Simulation summary

At the r²SCAN level, CuGaCr4S8 (space group F-43m) (at 600 K) shows a frequency at 50% cumulative lattice thermal conductivity of 51 cm⁻¹ and a frequency at 90% cumulative lattice thermal conductivity of 137 cm⁻¹.

At the r²SCAN+rVV10 level, FeMnSe2 (space group P-4m2) (T/K = 300) shows a frequency at 50% cumulative lattice thermal conductivity of 42 cm⁻¹ and a frequency at 90% cumulative lattice thermal conductivity of 115 cm⁻¹.

At the r²SCAN level, cubic AlLiK2F6 (space group Fm-3m) (T/K = 300) shows a frequency at 50% cumulative lattice thermal conductivity of 77 cm⁻¹ and a frequency at 90% cumulative lattice thermal conductivity of 226 cm⁻¹.

At the r²SCAN+rVV10 level, chalcopyrite ZnGeSb2 (space group I-42d) (at 300 K) shows a frequency at 50% cumulative lattice thermal conductivity of 36 cm⁻¹ and a frequency at 90% cumulative lattice thermal conductivity of 78 cm⁻¹.